Calculated properties

GGA-PBEsol run on Na3AuO2 in P42/mnm, Cd substituting for Au, 1 in 8 finished: theoretical largest energy gap near the Fermi level = 1.066 eV, theoretical occupied-unoccupied gap = 0.268 eV
HISS run on NbSe5 in Cmcm (remark: doubtful) finished: N(E) within ~0.4 eV of EF = 0.260 states/eV per atom
GGA-PBEsol run on indium aluminum nitride (In4Al3N7) in I-4m2 finished: K0 = 161 GPa
HSE06 hybrid DFT run on wurtzite-stannite copper zinc germanium sulfide, Fe(Cu), site fraction 1/8 (remark: doubtful: it includes the strain energy of another functional's geometry) finished: substitution energy = 0.39 eV
DD-RSH-CAM run on trirutile-type nickel tantalate, Ag(Ta), 25% Ag-doped finished: theoretical occupied-unoccupied gap = 1.421 eV, total spin magnetic moment of the cell = 2 μB, largest local spin magnetic moment μ_spin = 1.147 μB
r²SCAN+D4 run on AuAl in P4/nmm, (001) surface, 15.8 Å film finished: E_surf = 1.19 J m⁻²
r2SCAN meta-GGA run on LaNi2In in R-3m, (11-20) surface, 4.4 Å film finished: work function = 3.77 eV
HSE06 hybrid DFT run on yttrium scandium phosphide (YSc5P6) in C2/m, (010) surface plane, 16.9 Å thick finished: theoretical bandgap energy = 0.00 eV